Simulation summary

HfS2, sheet; PBE0@PBE; E_vac − E_VBM 7.32 eV
ordered GeS₀.₃₇₅Se₀.₅Te₀.₁₂₅ (Pm, no. 6), substitutional Sn on the Ge site (Sn_Ge) (site 5 of 8), site fraction 1/16; DFT-HSE06; calculated largest E_g near the Fermi energy 1.370 eV; calculated E_LUMO − E_HOMO 1.370 eV
Ti₃Mo₂Al₂C₃ (R3m, no. 160), neutral vacancy on the Al sublattice (V_Al) (next to 6 Al and 6 Ti), periodic cell with 40 atoms; DFT-r2SCAN; mean outward displacement of first-shell atoms from the defect site -0.005 Å; largest host-atom relaxation distance 0.046 Å
Pd₅Sn₂(110) (Ibam, no. 72), 11.5 Å thick film; DFT-PBEsol; work function φ 4.71 eV
YLuCl₂Br₄ (C2, no. 5); HSE06+D3(BJ) (remark: doubtful: it includes the strain energy of another functional's geometry); E_mix (ref. YClBr₂ and LuClBr₂, both C2/m) -0.027 meV/atom
NbPt₉Zn₂ (P4/mmm, no. 123), neutral vacancy on the Pt sublattice (V_Pt) (site 4 of 4), 24-atom supercell, referenced to the pure elements; DFT-PBEsol; formation enthalpy 1.90 eV
ZnSnO₃ (R32, no. 155), neutral Cu interstitial defect (Cuᵢ), 40-atom supercell, referenced to the pure elements; DFT-PBEsol; formation enthalpy 2.94 eV
CuBiO2 (P-1), Ni substituting for Cu (site 2 of 2), 1 in 6; GAM; calculated E_LUMO − E_HOMO 0.093 eV
Sc3IrGa5 (P-62m), (10-10) surface, 17.1 Å film; DFT-PBEsol; surface energy 1.67 J/m2
Zn3S2Se (P-4m2), Te substituting for Se, 1 in 8; DFT-r2SCAN; substitution energy E_sub 0.91 eV
FePtPd6Ni8 (Cmmm); DFT-HSE06; total magnetic moment per atom 0.89 Bohr magnetons per atom
ordered Ba₀.₅Sr₀.₅Mg₂ (F-43m, no. 216), neutral vacancy on the Sr sublattice (V_Sr), 24-atom supercell, referenced to the pure elements; DFT-HSE06 (remark: doubtful: it includes the strain energy of another functional's geometry); formation enthalpy 1.56 eV
Ga₂BiSbO₈ (Cmmm, no. 65); DFT-PBEsol; arithmetic mean of the Voigt and Reuss shear moduli 85.86 GPa; Hill Young's modulus E_H 222.2 GPa; ν (Hill average) 0.294; polycrystalline longitudinal sound velocity 6.347 km s⁻¹; polycrystalline shear wave velocity 3.430 km s⁻¹; Debye temperature from elastic constants 507.3 K
ordered InP₀.₅Sb₀.₅ (Cm, no. 8); PET-OMat-S (machine-learned potential); Debye temperature from elastic constants 228.9 K
defect antifluorite Li₆CoO₄, substitutional Zn on the Li site (Zn_Li) (site 2 of 2), site fraction 1/24; Hartree-Fock; net magnetic moment of the simulation cell (spin only) 11 μ_B; largest on-site spin moment 2.777 μ_B
Ag8Ga3 (C2/m); MACE-MPA-0 (machine-learned potential); Debye temperature from elastic constants 155.6 K
Sr₂In₃(100) (Fdd2, no. 43), 5.6 Å thick film; PET-OMAD-S (machine-learned potential); surface energy 0.62 J/m2
rhombohedral Zn₂GeO₄; DFT-r2SCAN (remark: doubtful); hole eff. mass (directional harmonic avg.) 3.468 mₑ
Ca2Rh3Zn (R-3m); DFT-PBEsol; electronic DOS in a window of about ±0.4 eV centered on the Fermi energy 0.880 states/eV per atom
ordered SrPtSi₀.₅Ge₂.₅ (Amm2, no. 38); vdW-DF-C09; electronic DOS in a window of about ±0.4 eV centered on the Fermi energy 0.323 states/eV per atom
Co3In (Pm-3m); DFT-PBEsol; total magnetic moment per atom 0.99 Bohr magnetons per atom
PtMn (P4/mmm), V substituting for Pt, 1 in 16; DFT-PBEsol; electronic DOS in a window of about ±0.4 eV centered on the Fermi energy 0.715 states/eV per atom; DOS spin polarization near E_F 5.76 %; net magnetic moment of the simulation cell (spin only) 1.201 μ_B; largest on-site spin moment 3.427 μ_B
ordered In₀.₂Al₀.₈As₀.₄Sb₀.₆(010) (Cm, no. 8), 4.3 Å thick film; DFT-PBEsol; calculated energy band gap 1.46 eV
ordered Ta₀.₂₅Nb₀.₇₅Ru (P4/mmm, no. 123); PET-OMAD-S (machine-learned potential); bulk modulus B 231 GPa
ordered K₀.₅Rb₀.₅UO₃ (Fm-3m, no. 225); SevenNet-l3i5 (machine-learned potential); arithmetic mean of the Voigt and Reuss shear moduli 64.60 GPa; Hill Young's modulus E_H 164.2 GPa; maximum phonon frequency at Γ (simulation cell) 667.8 cm-1; E_mix (ref. RbUO₃ and KUO₃, both Pm-3m) 0.409 meV/atom; ν (Hill average) 0.271; polycrystalline longitudinal sound velocity 5.403 km s⁻¹
ordered In₀.₂₅Al₀.₇₅P₀.₆₂₅As₀.₃₇₅ (P3m1, no. 156), neutral As-on-Al antisite (As_Al) (site 4 of 6), periodic cell with 64 atoms; optB86b-vdW; calculated largest E_g near the Fermi energy 0.207 eV; calculated E_LUMO − E_HOMO 0.207 eV
CdGaAsS (R3m); DFT-r2SCAN; unit-cell edge length a 4.049 Å; c-axis length 20.21 Å
MgMnSi (P4/nmm, no. 129); HSEsol; electronic DOS in a window of about ±0.2 eV centered on the Fermi energy 0.304 states/eV per atom; DOS spin polarization near E_F 12.82 %
α-Sr₂VO₄; DFT-r2SCAN; E_f -3.05 eV per atom
PdIn₄(001) (P4/nbm, no. 125), 5.8 Å thick film; DFT-PBEsol; mean nearest-neighbor separation 2.777 Å; height difference between the highest and lowest nuclei in the film 3.027 Å; min. internuclear distance 2.777 Å
Rb3O4F (I4/mmm), (100) surface, 6.1 Å film; DFT-HSE06; calculated energy band gap 0.00 eV
wolframite-type GaTaO4 (P2/c); r²SCAN+D3(BJ); ε_s 20.8